Relaxed structures from a DFT study of Y in place of Hf at the 180° domain wall on (010) in polar orthorhombic (Pca21) Hf0.5Zr0.5O2

They can include metastable forms and reference structures, such as a clean host or a free molecule. Learned potentials proposed many of the starting structures, and made any amorphous part.

The defect with the wall at one place (Hf43O176YZr44, charge -1), relaxed in r2SCAN+rVV10:
264
Lattice="5.1317 5.1459 0 -5.1317 5.1459 0 -0.1282 0.0544 54.5146" pbc="T T T"
O 1.245 3.718 0.027
O -1.302 3.998 0.036
O 3.83 3.998 0.036
O -3.935 6.198 0.004
O 1.197 6.198 0.004
O 1.245 8.864 0.027
Hf -0.013 2.495 1.168
Zr -2.546 5.238 1.183
Zr 2.586 5.238 1.183
Hf -0.013 7.641 1.168
O 1.764 1.912 2.174
O -0.797 5.917 2.209
O 4.334 5.917 2.209
O 1.764 7.058 2.174
O -0.881 3.37 2.767
O -3.449 4.46 2.808
O 1.682 4.46 2.808
O -0.881 8.516 2.767
Zr -2.64 2.74 3.805
Zr 2.492 2.74 3.805
Hf -0.075 5.017 3.823
Hf -0.075 10.163 3.823
O -1.334 1.395 4.779
O -3.917 6.37 4.776
O 1.215 6.37 4.776
O -1.334 6.541 4.779
O 1.225 3.806 5.178
O -1.323 3.957 5.176
O 3.809 3.957 5.176
O 1.225 8.952 5.178
Hf -0.057 2.434 6.11
Zr -2.622 5.325 6.116
Zr 2.51 5.325 6.116
Hf -0.057 7.58 6.11
O 1.801 1.942 7.076
O -0.753 5.863 7.102
O 4.378 5.863 7.102
O 1.801 7.088 7.076
O -0.746 3.288 7.797
O -3.323 4.518 7.822
O 1.808 4.518 7.822
O -0.746 8.434 7.797
Zr -2.615 2.753 8.763
Zr 2.517 2.753 8.763
Hf -0.05 5.006 8.771
Hf -0.05 10.152 8.771
O -1.32 1.382 9.719
O -3.903 6.382 9.716
O 1.229 6.382 9.716
O -1.32 6.528 9.719
O 1.231 3.801 10.124
O -1.318 3.964 10.121
O 3.813 3.964 10.121
O 1.231 8.947 10.124
Hf -0.059 2.442 11.058
Zr -2.624 5.319 11.069
Zr 2.508 5.319 11.069
Hf -0.059 7.588 11.058
O 1.721 1.894 12.071
O -0.84 5.928 12.11
O 4.292 5.928 12.11
O 1.721 7.04 12.071
O -0.756 3.34 12.699
O -3.332 4.479 12.726
O 1.799 4.479 12.726
O -0.756 8.486 12.699
Zr -2.538 2.698 13.694
Zr 2.594 2.698 13.694
Hf 0.015 5.056 13.709
Hf 0.015 10.202 13.709
O -1.219 1.47 14.8
O -3.799 6.289 14.786
O 1.332 6.289 14.786
O -1.219 6.615 14.8
O 1.235 3.657 14.956
O -1.317 4.095 14.963
O 3.815 4.095 14.963
O 1.235 8.803 14.956
Hf -0.083 2.584 16.123
Zr -2.653 5.182 16.12
Zr 2.479 5.182 16.12
Hf -0.083 7.73 16.123
O 1.206 1.545 17.353
O -1.364 3.611 17.358
O -3.949 4.154 17.353
O 1.183 4.154 17.353
O -1.347 6.22 17.363
O 3.785 6.22 17.363
O 1.206 6.691 17.353
O -1.364 8.757 17.358
Zr 2.499 2.577 18.616
Hf -0.072 5.186 18.614
Hf 5.06 5.186 18.614
Zr 2.499 7.723 18.616
O 1.161 3.67 19.754
O -1.391 4.104 19.762
O 3.741 4.105 19.762
O 1.161 8.816 19.754
O -1.465 1.471 19.927
O -4.046 6.296 19.915
O 1.086 6.296 19.915
O -1.465 6.617 19.927
Hf -0.159 2.706 21.025
Zr -2.739 5.065 21.041
Zr 2.393 5.065 21.041
Hf -0.159 7.852 21.025
O -1.944 3.284 21.991
O 3.187 3.284 21.991
O 0.612 4.422 22.019
O 0.612 9.568 22.019
O 0.718 1.827 22.602
O -1.843 5.876 22.64
O 3.289 5.876 22.64
O 0.718 6.972 22.602
Hf -0.07 0.176 23.674
Hf -0.07 5.322 23.674
Zr -2.637 7.588 23.665
Zr 2.495 7.588 23.665
O 1.184 3.798 24.593
O -1.365 3.961 24.59
O 3.767 3.962 24.589
O 1.184 8.943 24.593
O -1.353 1.377 25.002
O -3.936 6.384 24.999
O 1.195 6.383 24.998
O -1.353 6.522 25.002
Hf -0.081 2.758 25.959
Zr -2.647 5.006 25.968
Zr 2.485 5.006 25.968
Hf -0.08 7.904 25.959
O -1.951 3.235 26.884
O 0.604 4.485 26.909
O -1.951 8.381 26.883
O 0.603 9.632 26.909
O 0.63 1.903 27.62
O -1.923 5.818 27.644
O 3.21 5.817 27.645
O 0.632 7.048 27.619
Hf -0.052 0.188 28.624
Hf -0.052 5.335 28.623
Zr -2.618 7.577 28.618
Zr 2.515 7.575 28.618
O 1.214 3.819 29.516
O -1.336 3.943 29.511
O 3.795 3.942 29.509
O 1.214 8.963 29.511
O -3.903 6.397 29.949
O 1.228 6.393 29.949
O -1.322 1.364 29.956
O -1.322 6.511 29.952
Hf -0.051 2.765 30.895
Zr -2.619 5.001 30.905
Zr 2.515 5 30.909
Hf -0.051 7.91 30.895
O -1.938 3.227 31.805
O -4.525 4.502 31.819
O 0.621 4.49 31.841
O -1.936 8.371 31.805
O 0.64 1.911 32.56
O -1.902 5.811 32.582
O 3.223 5.803 32.595
O 0.65 7.05 32.554
Hf -0.018 0.187 33.564
Hf -0.026 5.344 33.565
Zr -2.589 7.572 33.556
Zr 2.553 7.569 33.556
O 1.252 3.833 34.449
O -1.3 3.929 34.435
O 1.261 8.971 34.382
O -1.299 9.072 34.444
O -1.29 1.348 34.916
O -3.867 6.406 34.872
O 1.254 6.419 34.895
O -1.298 6.51 34.891
Hf -0.018 2.772 35.832
Zr -2.582 4.987 35.837
Zr 2.525 4.998 35.839
Hf -0.017 7.925 35.819
O -4.405 4.472 36.67
O 0.595 4.545 36.743
O -1.885 3.229 36.772
O -1.864 8.425 36.792
O 0.718 1.992 37.48
O -1.928 5.812 37.554
O 3.024 5.829 37.56
O 0.565 7.118 37.563
Y -0.065 0.165 38.471
Hf -0.041 5.346 38.49
Zr -2.605 7.573 38.506
Zr 2.502 7.589 38.504
O 1.21 3.849 39.409
O -1.319 3.945 39.423
O 1.261 8.923 39.51
O -1.382 9.026 39.499
O -1.381 1.403 39.912
O 1.201 6.388 39.873
O -3.864 6.47 39.937
O -1.316 6.484 39.879
Hf -0.052 2.768 40.763
Zr -2.622 5.007 40.777
Zr 2.503 5.005 40.775
Hf -0.065 7.903 40.783
O -1.917 3.265 41.772
O -4.523 4.493 41.778
O 0.625 4.483 41.773
O -1.928 8.394 41.79
O 0.572 1.934 42.519
O -1.96 5.811 42.529
O 3.163 5.807 42.531
O 0.602 7.064 42.503
Hf -0.09 0.195 43.436
Hf -0.085 5.337 43.435
Zr -2.658 7.578 43.435
Zr 2.488 7.58 43.425
O 1.194 3.827 44.398
O -1.352 3.947 44.399
O 3.777 3.947 44.402
O 1.196 8.97 44.393
O -1.375 1.38 44.833
O -3.958 6.387 44.834
O 1.175 6.39 44.827
O -1.371 6.522 44.83
Hf -0.084 2.763 45.716
Zr -2.65 5.008 45.721
Zr 2.481 5.011 45.721
Hf -0.082 7.91 45.712
O -1.936 3.258 46.713
O -4.511 4.464 46.74
O 0.619 4.465 46.74
O -1.937 8.403 46.713
O 0.574 1.909 47.431
O 0.576 7.055 47.428
O -1.978 5.817 47.455
O 3.154 5.817 47.456
Hf -0.121 0.183 48.376
Hf -0.122 5.33 48.376
Zr -2.689 7.587 48.367
Zr 2.442 7.586 48.367
O 1.155 3.802 49.374
O -1.394 3.965 49.37
O 3.738 3.965 49.37
O 1.155 8.947 49.373
O -1.405 1.418 49.746
O -3.985 6.345 49.737
O 1.147 6.346 49.737
O -1.404 6.565 49.746
Hf -0.094 2.74 50.674
Zr -2.661 5.029 50.692
Zr 2.47 5.029 50.692
Hf -0.095 7.886 50.674
O -1.716 3.401 51.814
O -1.716 8.547 51.815
O -4.281 4.285 51.862
O 0.851 4.284 51.862
O 0.627 1.769 52.262
O -1.938 5.917 52.308
O 3.193 5.917 52.308
O 0.627 6.915 52.262
Zr 2.289 2.562 53.274
Hf -0.231 5.234 53.304
Hf 4.9 5.234 53.304
Zr 2.289 7.708 53.274
O -1.48 1.575 54.49
O -1.481 6.721 54.49

The defect with the wall at one place (Hf43O176YZr44, charge -1), relaxed in r2SCAN+rVV10:
264
Lattice="5.1317 5.1459 0 -5.1317 5.1459 0 -0.1282 0.0544 54.5146" pbc="T T T"
O -3.862 6.195 0.008
O 1.269 6.195 0.008
Hf 0.029 2.517 1.186
Zr -2.495 5.214 1.213
Zr 2.637 5.214 1.213
Hf 0.029 7.663 1.186
O -0.797 0.815 2.218
O 1.768 1.883 2.177
O -0.797 5.96 2.218
O 1.768 7.028 2.176
O -0.975 3.437 2.684
O -3.541 4.407 2.733
O 1.592 4.408 2.734
O -0.975 8.583 2.684
Zr -2.655 2.741 3.813
Zr 2.477 2.741 3.813
Hf -0.09 5.022 3.83
Hf -0.09 10.168 3.83
O -1.336 1.41 4.761
O -3.918 6.359 4.755
O 1.214 6.359 4.755
O -1.336 6.556 4.762
O 1.205 3.806 5.146
O -1.344 3.961 5.143
O 3.788 3.96 5.143
O 1.205 8.952 5.146
Hf -0.069 2.436 6.121
Zr -2.634 5.328 6.129
Zr 2.498 5.328 6.13
Hf -0.069 7.582 6.121
O 1.794 1.952 7.046
O 1.793 7.097 7.048
O -0.762 5.856 7.073
O 4.371 5.855 7.072
O -0.797 3.295 7.771
O -3.374 4.515 7.797
O 1.758 4.514 7.797
O -0.795 8.44 7.773
Zr -2.67 2.762 8.778
Zr 2.462 2.76 8.777
Hf -0.104 5.003 8.783
Hf -0.104 10.15 8.784
O 1.183 1.248 9.669
O -1.368 1.377 9.671
O 1.182 6.393 9.671
O -1.367 6.52 9.676
O 1.168 3.827 10.109
O -1.383 3.945 10.107
O 3.749 3.942 10.107
O 1.167 8.973 10.113
Hf -0.103 2.429 11.056
Zr -2.67 5.338 11.069
Zr 2.465 5.337 11.066
Hf -0.103 7.574 11.056
O 1.782 1.967 11.964
O -0.776 5.848 12
O 4.371 5.836 11.978
O 1.784 7.112 11.964
O -0.805 3.29 12.713
O 1.747 4.527 12.741
O -0.795 8.429 12.719
O -3.378 4.536 12.754
Zr -2.707 2.77 13.716
Zr 2.435 2.767 13.716
Hf -0.129 4.995 13.725
Hf -0.137 10.152 13.725
O 3.717 6.515 14.54
O 1.146 1.267 14.603
O 1.145 6.41 14.593
O -1.406 6.507 14.607
O 1.143 3.83 15.049
O 3.712 3.934 15.031
O -1.409 3.92 15.054
O 1.136 8.992 15.075
Hf -0.136 2.416 15.98
Zr -2.679 5.343 16
Zr 2.428 5.352 15.996
Hf -0.135 7.568 15.991
O 4.25 5.868 16.829
O -0.751 5.797 16.903
O 1.73 7.11 16.932
O 1.709 1.914 16.952
O -0.873 8.352 17.636
O -0.72 3.225 17.72
O -3.179 4.51 17.718
O 1.772 4.526 17.711
Hf -0.112 4.996 18.649
Y -0.087 10.177 18.63
Zr -2.655 2.752 18.664
Zr 2.453 2.768 18.667
O 1.168 6.395 19.583
O -1.361 6.494 19.569
O 1.231 1.314 19.659
O -1.412 1.419 19.67
O 1.163 3.856 20.036
O -1.353 3.954 20.03
O 3.712 3.873 20.094
O 1.229 8.937 20.069
Hf -0.087 2.44 20.944
Zr -2.654 5.335 20.937
Zr 2.47 5.334 20.937
Hf -0.099 7.576 20.924
O -0.786 5.865 21.939
O 4.36 5.856 21.945
O 1.756 7.072 21.938
O 1.766 1.942 21.957
O -0.756 3.284 22.657
O -3.317 4.53 22.684
O 1.806 4.526 22.683
O -0.727 8.414 22.673
Zr -2.631 2.757 23.584
Zr 2.515 2.761 23.594
Hf -0.058 5.011 23.593
Hf -0.053 10.152 23.595
O -1.339 1.384 24.57
O -3.92 6.386 24.579
O 1.209 6.386 24.575
O -1.336 6.526 24.575
O 1.23 3.801 24.98
O -1.316 3.973 24.976
O 3.817 3.976 24.983
O 1.234 8.944 24.983
Hf -0.071 2.445 25.881
Zr -2.633 5.321 25.894
Zr 2.498 5.324 25.893
Hf -0.069 7.592 25.884
O 1.683 1.878 26.944
O 1.684 7.024 26.944
O -0.879 5.957 26.984
O 4.253 5.957 26.982
O -0.75 3.352 27.546
O -0.748 8.497 27.549
O -3.324 4.478 27.577
O 1.809 4.477 27.576
Zr -2.521 2.7 28.512
Hf 0.03 5.062 28.529
Zr -2.521 7.845 28.511
Hf 0.029 10.209 28.529
O 1.323 6.296 29.649
O -1.227 1.47 29.661
O -3.809 6.296 29.65
O -1.227 6.616 29.662
O 1.272 3.66 29.808
O -1.278 4.096 29.817
O 3.853 4.097 29.818
O 1.272 8.806 29.809
Hf -0.051 2.576 30.937
Zr -2.624 5.191 30.936
Zr 2.507 5.191 30.937
Hf -0.052 7.722 30.937
O 1.205 1.543 32.212
O -1.285 3.607 32.224
O -3.869 4.154 32.219
O 1.262 4.154 32.218
O -1.349 6.217 32.223
O 3.783 6.217 32.222
O 1.205 6.689 32.212
O -1.285 8.753 32.224
Zr -2.609 2.586 33.432
Hf -5.178 5.172 33.428
Hf -0.046 5.172 33.428
Zr -2.609 7.732 33.433
O 1.185 3.667 34.608
O -1.368 4.111 34.615
O 3.764 4.111 34.615
O 1.185 8.813 34.608
O -1.492 1.48 34.795
O -4.071 6.292 34.778
O 1.06 6.292 34.778
O -1.492 6.625 34.796
Hf -0.161 2.71 35.847
Hf -0.161 7.856 35.847
Zr -2.739 5.066 35.86
Zr 2.393 5.066 35.859
O -1.948 3.285 36.845
O -1.948 8.431 36.845
O 0.607 4.427 36.872
O 0.607 9.573 36.872
O 0.665 1.846 37.471
O -1.896 5.863 37.51
O 3.236 5.863 37.509
O 0.666 6.991 37.471
Hf -0.105 0.177 38.499
Hf -0.105 5.322 38.499
Zr -2.672 7.592 38.488
Zr 2.46 7.592 38.488
O -1.392 3.96 39.447
O 3.74 3.96 39.448
O 1.158 3.803 39.451
O 1.158 8.949 39.451
O -1.4 1.38 39.86
O -3.983 6.384 39.857
O 1.149 6.384 39.857
O -1.399 6.526 39.86
Hf -0.119 2.76 40.785
Zr -2.685 5.01 40.791
Zr 2.446 5.009 40.791
Hf -0.119 7.905 40.785
O -1.99 3.242 41.743
O -1.99 8.388 41.743
O 0.564 4.482 41.769
O 0.564 9.628 41.768
O 0.565 1.91 42.479
O -1.99 5.813 42.504
O 3.142 5.813 42.504
O 0.564 7.056 42.479
Hf -0.118 0.19 43.45
Hf -0.118 5.336 43.45
Zr -2.684 7.578 43.442
Zr 2.447 7.578 43.441
O 1.154 3.819 44.375
O -1.396 3.944 44.373
O 3.736 3.944 44.373
O 1.153 8.965 44.375
O -1.398 1.371 44.809
O -3.98 6.392 44.806
O 1.152 6.392 44.806
O -1.398 6.517 44.809
Hf -0.119 2.763 45.724
Zr -2.685 5.005 45.733
Zr 2.447 5.005 45.732
Hf -0.119 7.908 45.724
O -1.988 3.242 46.679
O 0.566 4.48 46.704
O -1.988 8.388 46.679
O 0.566 9.626 46.704
O 0.557 1.908 47.412
O -1.997 5.815 47.437
O 3.135 5.815 47.437
O 0.557 7.054 47.412
Hf -0.13 0.185 48.388
Hf -0.13 5.331 48.388
Zr -2.696 7.583 48.382
Zr 2.435 7.583 48.382
O 1.139 3.808 49.33
O -1.409 3.955 49.327
O 3.722 3.955 49.327
O 1.139 8.954 49.329
O -1.404 1.394 49.731
O -3.987 6.368 49.727
O 1.145 6.368 49.727
O -1.404 6.539 49.731
Hf -0.113 2.746 50.674
Zr -2.679 5.022 50.691
Zr 2.453 5.022 50.691
Hf -0.113 7.892 50.674
O -1.861 3.309 51.703
O -4.429 4.384 51.747
O 0.703 4.384 51.747
O -1.861 8.455 51.703
O 0.598 1.843 52.293
O -1.964 5.851 52.329
O 3.168 5.851 52.329
O 0.598 6.989 52.293
Hf -0.19 0.118 53.329
Zr 2.34 2.533 53.311
Hf -0.19 5.263 53.33
Zr 2.34 7.678 53.311
O -1.408 1.564 54.491
O 1.112 3.775 54.482
O -1.434 4.039 54.491
O 3.698 4.039 54.491
O -1.408 6.71 54.491
O 1.112 8.921 54.481

The defect with the wall at one place (Hf43O176YZr44, charge -1), relaxed in r2SCAN+rVV10:
264
Lattice="5.1317 5.1459 0 -5.1317 5.1459 0 -0.1282 0.0544 54.5146" pbc="T T T"
O -3.836 6.204 0.002
O 1.296 6.204 0.002
Hf 0.055 2.526 1.177
Zr -2.467 5.224 1.205
Zr 2.664 5.224 1.205
Hf 0.055 7.672 1.177
O -0.768 0.824 2.212
O 1.796 1.895 2.17
O -0.768 5.97 2.212
O 1.796 7.041 2.17
O -0.941 3.446 2.681
O -3.507 4.422 2.731
O 1.625 4.422 2.731
O -0.941 8.592 2.681
Zr -2.624 2.752 3.805
Zr 2.507 2.752 3.805
Hf -0.059 5.034 3.823
Hf -0.059 10.18 3.823
O -1.306 1.423 4.758
O -3.888 6.37 4.753
O 1.244 6.37 4.752
O -1.306 6.569 4.758
O 1.235 3.816 5.14
O -1.313 3.975 5.137
O 3.818 3.975 5.136
O 1.235 8.962 5.14
Hf -0.041 2.451 6.115
Zr -2.605 5.338 6.124
Zr 2.527 5.338 6.124
Hf -0.041 7.596 6.115
O 1.81 1.957 7.052
O -0.744 5.876 7.076
O 4.387 5.877 7.077
O 1.81 7.103 7.052
O -0.769 3.314 7.762
O -3.346 4.522 7.787
O 1.785 4.522 7.787
O -0.769 8.46 7.761
Zr -2.628 2.766 8.77
Zr 2.503 2.766 8.77
Hf -0.063 5.024 8.775
Hf -0.063 10.17 8.775
O -1.323 1.403 9.696
O -3.907 6.392 9.693
O 1.225 6.391 9.694
O -1.323 6.549 9.693
O 1.206 3.815 10.095
O -1.344 3.982 10.091
O 3.788 3.983 10.09
O 1.206 8.96 10.094
Hf -0.079 2.462 11.065
Zr -2.644 5.33 11.081
Zr 2.487 5.329 11.082
Hf -0.08 7.608 11.064
O 1.692 1.914 12.054
O -0.872 5.948 12.093
O 4.257 5.951 12.098
O 1.689 7.058 12.057
O -0.813 3.359 12.667
O -3.388 4.501 12.696
O 1.742 4.503 12.701
O -0.817 8.506 12.663
Zr -2.568 2.691 13.706
Zr 2.558 2.694 13.708
Hf -0.034 5.087 13.72
Hf -0.033 10.229 13.719
O -1.304 1.459 14.833
O -3.887 6.31 14.823
O 1.243 6.306 14.834
O -1.304 6.607 14.824
O 1.163 3.649 14.885
O -1.387 4.125 14.899
O 3.743 4.123 14.897
O 1.166 8.788 14.873
Hf -0.132 2.627 16.11
Zr -2.739 5.123 16.134
Zr 2.397 5.12 16.139
Hf -0.128 7.77 16.108
O -1.817 3.358 17.094
O -1.813 8.503 17.093
O 0.732 9.458 17.112
O 0.754 4.295 17.152
O 1.038 1.658 17.486
O -1.524 6.002 17.53
O 3.603 5.997 17.542
O 1.037 6.806 17.497
Hf 0.049 0.145 18.72
Hf 0.041 5.306 18.724
Zr -2.525 7.584 18.702
Zr 2.62 7.576 18.707
O -1.259 3.97 19.635
O 3.872 3.966 19.643
O 1.299 8.902 19.59
O 1.297 3.768 19.662
O -1.256 1.359 20.041
O -3.836 6.37 19.991
O 1.286 6.381 20.023
O -1.264 6.522 20.016
Hf 0.015 2.754 21.019
Zr -2.55 4.989 21.025
Zr 2.561 4.991 21.026
Hf 0.019 7.905 21.006
O -4.351 4.452 21.86
O 0.658 4.522 21.938
O -1.827 3.232 21.961
O -1.802 8.424 21.983
O 0.798 1.957 22.631
O -1.851 5.818 22.714
O 3.107 5.839 22.718
O 0.642 7.091 22.724
Y -0.016 0.154 23.655
Hf 0.01 5.333 23.675
Zr -2.553 7.566 23.692
Zr 2.553 7.583 23.688
O 1.255 3.833 24.589
O -1.275 3.94 24.604
O 1.305 8.91 24.691
O -1.338 9.022 24.681
O 1.249 6.377 25.048
O -1.334 1.395 25.089
O -3.817 6.461 25.111
O -1.268 6.477 25.054
Hf -0.008 2.758 25.95
Zr -2.578 4.999 25.964
Zr 2.548 4.996 25.964
Hf -0.019 7.894 25.97
O -1.875 3.254 26.951
O -4.481 4.488 26.956
O 0.666 4.478 26.95
O -1.885 8.383 26.969
O 0.622 1.925 27.699
O -1.911 5.805 27.708
O 3.212 5.8 27.711
O 0.651 7.055 27.682
Hf -0.041 0.188 28.624
Hf -0.036 5.33 28.622
Zr -2.608 7.57 28.624
Zr 2.537 7.573 28.614
O 1.239 3.822 29.573
O -1.307 3.938 29.574
O 3.822 3.938 29.577
O 1.242 8.964 29.568
O -1.325 1.367 30.014
O -3.908 6.386 30.015
O 1.225 6.388 30.008
O -1.321 6.51 30.011
Hf -0.04 2.76 30.9
Zr -2.606 4.998 30.905
Zr 2.525 5.002 30.906
Hf -0.038 7.906 30.897
O -1.921 3.235 31.873
O -4.497 4.477 31.898
O 0.633 4.478 31.899
O -1.922 8.381 31.872
O 0.613 1.915 32.622
O -1.94 5.801 32.645
O 3.192 5.801 32.646
O 0.615 7.061 32.619
Hf -0.058 0.188 33.566
Hf -0.059 5.335 33.566
Zr -2.625 7.572 33.556
Zr 2.507 7.572 33.557
O 1.218 3.82 34.506
O -1.332 3.936 34.502
O 3.8 3.936 34.502
O 1.218 8.966 34.506
O -1.342 1.366 34.946
O -3.925 6.39 34.943
O 1.207 6.391 34.943
O -1.342 6.512 34.945
Hf -0.06 2.762 35.838
Zr -2.626 5.001 35.844
Zr 2.505 5 35.844
Hf -0.061 7.908 35.839
O -1.942 3.236 36.803
O -4.521 4.483 36.828
O 0.611 4.483 36.828
O -1.942 8.382 36.803
O 0.598 1.916 37.552
O -1.956 5.804 37.576
O 3.175 5.804 37.577
O 0.598 7.062 37.552
Hf -0.074 0.191 38.505
Hf -0.074 5.336 38.505
Zr -2.64 7.574 38.496
Zr 2.491 7.574 38.496
O 1.201 3.822 39.436
O -1.349 3.939 39.433
O 3.783 3.939 39.433
O 1.201 8.968 39.436
O -1.355 1.368 39.876
O -3.938 6.393 39.873
O 1.194 6.393 39.873
O -1.356 6.514 39.876
Hf -0.076 2.764 40.777
Zr -2.641 5.003 40.784
Zr 2.49 5.003 40.784
Hf -0.075 7.91 40.777
O -1.956 3.238 41.734
O -1.956 8.384 41.734
O 0.597 4.486 41.759
O 0.597 9.632 41.759
O 0.589 1.917 42.481
O -1.966 5.808 42.506
O 3.166 5.808 42.506
O 0.589 7.063 42.481
Hf -0.085 0.192 43.443
Hf -0.085 5.338 43.443
Zr -2.651 7.577 43.435
Zr 2.481 7.577 43.435
O 1.189 3.822 44.369
O -1.361 3.943 44.366
O 3.77 3.943 44.366
O 1.189 8.969 44.369
O -1.364 1.372 44.805
O -3.946 6.394 44.802
O 1.186 6.394 44.802
O -1.364 6.518 44.805
Hf -0.084 2.765 45.716
Zr -2.65 5.007 45.725
Zr 2.482 5.007 45.725
Hf -0.084 7.911 45.716
O -1.953 3.245 46.674
O -4.531 4.482 46.699
O 0.6 4.482 46.699
O -1.953 8.391 46.674
O 0.589 1.912 47.406
O -1.965 5.818 47.431
O 3.166 5.818 47.431
O 0.589 7.058 47.406
Hf -0.098 0.188 48.38
Hf -0.098 5.334 48.38
Zr -2.665 7.587 48.374
Zr 2.467 7.587 48.374
O 1.171 3.812 49.324
O -1.377 3.96 49.322
O 3.754 3.96 49.322
O 1.171 8.958 49.324
O -1.373 1.399 49.725
O -3.956 6.372 49.721
O 1.176 6.372 49.721
O -1.373 6.545 49.725
Hf -0.081 2.751 50.666
Zr -2.647 5.027 50.684
Zr 2.485 5.027 50.684
Hf -0.081 7.897 50.666
O -1.825 3.317 51.7
O -4.393 4.386 51.744
O 0.738 4.386 51.744
O -1.825 8.463 51.7
O 0.63 1.846 52.285
O -1.933 5.859 52.322
O 3.198 5.859 52.322
O 0.63 6.992 52.285
Hf -0.161 0.124 53.321
Hf -0.161 5.27 53.321
Zr -2.764 7.687 53.302
Zr 2.368 7.687 53.302
O -1.381 1.573 54.483
O 1.143 3.784 54.476
O -1.404 4.048 54.487
O 3.728 4.048 54.487
O -1.381 6.719 54.483
O 1.143 8.93 54.476
